Calculated properties

Calculations on AgTlCrO3 (Pnma) with PBE+U yield a lattice constant a of 11.23 Å, a lattice constant b of 3.124 Å and a lattice constant c of 9.755 Å.
With GFN1-xTB (tight binding), we obtain for 2H-SSeW a volume of 17.8 Å³/atom.